Computed values

amorphous InGaZnO4 (cooled at 3 K/ps), O atom (bonded to 2 In and 1 Ga at 1.84 to 2.18 Å), defect-free, quenched sample 7; HSE06 on r²SCAN geometries (remark: such values missed their lab check; a learned potential made the glass); ¹⁷O quadrupolar coupling constant C_Q 4.40 MHz
amorphous In-Ga oxide (In:Ga = 1:1), O atom (bonded to 1 In and 2 Ga; to 2 In and 2 Ga without the defect; 2.29 Å from the defect) at an O vacancy (charge 0; the missing O was bonded to 1 In and 2 Ga; nearest metals Ga at 1.6 Å, In at 1.6 Å, Ga at 2.7 Å, Ga at 3.0 Å and In at 3.2 Å); r2SCAN (remark: such values missed their lab check; a learned potential made the glass; the sign means little, as η is near 1); ¹⁷O quadrupolar coupling constant C_Q -3.38 MHz; electric field gradient asymmetry parameter 0.97
amorphous indium gallium zinc oxide with an atomic ratio of In:Ga:Zn = 2:1:3, O atom (bonded to 1 In, 2 Ga and 1 Zn at 1.83 to 2.30 Å), defect-free, quenched sample 1; r2SCAN (remark: such values missed their lab check; a learned potential made the glass); ¹⁷O quadrupolar coupling constant C_Q 3.56 MHz; electric field gradient asymmetry parameter 0.74
Ga2O3 in the amorphous state, O atom (bonded to 3 Ga; 2.97 Å from the defect) at an O vacancy holding one H (charge -1; as H on metal; the missing O was bonded to 3 Ga; nearest metals Ga at 1.5 Å, Ga at 1.7 Å, Ga at 2.2 Å, Ga at 2.9 Å and Ga at 3.4 Å); LAK on r²SCAN geometries (remark: such values missed their lab check; a learned potential made the glass; metals trap two of the electrons, and in HSE06 such forms are almost never as stable as charge +1; includes a lasting rearrangement of the glass); ¹⁷O quadrupolar coupling constant C_Q 4.54 MHz
amorphous In-Ga-Zn oxide (In:Ga:Zn = 2:1:2), O atom (bonded to 2 In and 2 Zn; 3.55 Å from the defect) at an O vacancy holding one H (charge +1; as H on metal; the missing O was bonded to 3 In and 1 Ga; nearest metals Ga at 1.8 Å, In at 2.4 Å, In at 2.5 Å, In at 2.5 Å and Ga at 3.6 Å); HSE06 on r²SCAN geometries (remark: such values missed their lab check; a learned potential made the glass); ¹⁷O quadrupolar coupling constant C_Q 2.06 MHz
amorphous In-Ga-Zn oxide (In:Ga:Zn = 1:1:4), O atom (bonded to 3 Zn; 3.01 Å from the defect) at an O vacancy holding two H (charge 0; as two H on metals; the missing O was bonded to 4 Zn; nearest metals Zn at 1.9 Å, Zn at 2.0 Å, Zn at 2.1 Å, Zn at 2.1 Å and Zn at 3.7 Å); r2SCAN (remark: such values missed their lab check; a learned potential made the glass; includes a lasting rearrangement of the glass); ¹⁷O quadrupolar coupling constant C_Q -3.44 MHz; electric field gradient asymmetry parameter 0.68
amorphous In-Ga-Zn oxide (In:Ga:Zn = 5:1:3), O atom (bonded to 3 In and 1 Zn; 3.77 Å from the defect) at an O vacancy holding one H (charge -1; as H on metal; the missing O was bonded to 1 Ga and 2 Zn; nearest metals In at 1.6 Å, In at 1.8 Å, Zn at 1.9 Å, Zn at 3.5 Å and In at 3.6 Å); r2SCAN (remark: such values missed their lab check; a learned potential made the glass; it may ionize in a larger cell; metals trap two of the electrons, and in HSE06 such forms are almost never as stable as charge +1); ¹⁷O quadrupolar coupling constant C_Q 1.22 MHz; electric field gradient asymmetry parameter 0.05
amorphous In-Ga-Zn oxide (In:Ga:Zn = 2:1:1), O atom (bonded to 3 In and 1 Ga; 2.62 Å from the defect) at an O vacancy holding two H (charge +2; as one H on metal and a hydroxyl; the missing O was bonded to 1 In, 1 Ga and 2 Zn; nearest metals In at 1.8 Å, Zn at 2.0 Å, Zn at 2.2 Å, Ga at 2.4 Å and Zn at 3.6 Å); r2SCAN (remark: such values missed their lab check; a learned potential made the glass); ¹⁷O quadrupolar coupling constant C_Q 1.97 MHz; electric field gradient asymmetry parameter 0.55
In2O3 in the amorphous state, O atom (bonded to 4 In; 2.70 Å from the defect) at interstitial H (charge -1; as H on metal; nearest metals In at 1.8 Å, In at 2.2 Å, In at 2.8 Å, In at 3.4 Å and In at 3.5 Å); LAK on r²SCAN geometries (remark: such values missed their lab check; a learned potential made the glass; usually not the lowest form at this charge); ¹⁷O quadrupolar coupling constant C_Q -2.09 MHz
amorphous In-Zn oxide (In:Zn = 1:3), O atom (bonded to 1 In and 3 Zn at 1.92 to 2.09 Å), defect-free, quenched sample 3; LAK on r²SCAN geometries (remark: such values missed their lab check; a learned potential made the glass; the sign means little, as η is near 1); ¹⁷O quadrupolar coupling constant C_Q 2.04 MHz
amorphous Ga-Zn-O with Ga:Zn = 2:1, O atom (bonded to 2 Ga and 2 Zn; 3.51 Å from the defect) at an O vacancy holding one H (charge -1; as H on metal; the missing O was bonded to 2 Ga and 2 Zn; nearest metals Ga at 1.1 Å, Ga at 1.7 Å, Zn at 2.5 Å, Ga at 3.2 Å and Zn at 3.4 Å); r2SCAN (remark: such values missed their lab check; a learned potential made the glass; metals trap two of the electrons, and in HSE06 such forms are almost never as stable as charge +1; includes a lasting rearrangement of the glass; the sign means little, as η is near 1); ¹⁷O quadrupolar coupling constant C_Q -2.37 MHz; electric field gradient asymmetry parameter 0.96
amorphous indium gallium zinc oxide with an atomic ratio of In:Ga:Zn = 1:1:2, O atom (bonded to 1 In, 1 Ga and 1 Zn at 1.85 to 2.13 Å), defect-free, quenched sample 3; LAK on r²SCAN geometries (remark: such values missed their lab check; a learned potential made the glass); ¹⁷O quadrupolar coupling constant C_Q 4.20 MHz
amorphous indium gallium zinc oxide with an atomic ratio of In:Ga:Zn = 10:1:1, O atom (bonded to 3 In and 1 Ga; 3.83 Å from the defect) at interstitial H (charge -1; as a hydroxyl; nearest metals In at 2.5 Å, In at 2.6 Å, In at 2.8 Å, In at 2.8 Å and Zn at 3.4 Å); HSE06 on r²SCAN geometries (remark: such values missed their lab check; a learned potential made the glass; it may ionize in a larger cell; metals trap two of the electrons, and in HSE06 such forms are almost never as stable as charge +1); ¹⁷O quadrupolar coupling constant C_Q 2.51 MHz
amorphous indium gallium zinc oxide with an atomic ratio of In:Ga:Zn = 3:1:1, O atom (bonded to 3 In and 1 Zn; 3.03 Å from the defect) at an O vacancy holding one H (charge -1; as H on metal; the missing O was bonded to 3 In; nearest metals In at 1.8 Å, In at 2.0 Å, In at 2.5 Å, Zn at 2.6 Å and In at 3.6 Å); r2SCAN (remark: such values missed their lab check; a learned potential made the glass; metals trap two of the electrons, and in HSE06 such forms are almost never as stable as charge +1); ¹⁷O quadrupolar coupling constant C_Q 2.07 MHz; electric field gradient asymmetry parameter 0.83
amorphous In-Ga-Zn oxide (In:Ga:Zn = 4:1:1), O atom (bonded to 4 In; 3.25 Å from the defect) at an O vacancy holding one H (charge +1; as H on metal; the missing O was bonded to 3 In and 1 Zn; nearest metals Zn at 1.9 Å, In at 2.1 Å, In at 2.2 Å, In at 2.4 Å and In at 3.6 Å); HSE06 on r²SCAN geometries (remark: such values missed their lab check; a learned potential made the glass); ¹⁷O quadrupolar coupling constant C_Q -3.12 MHz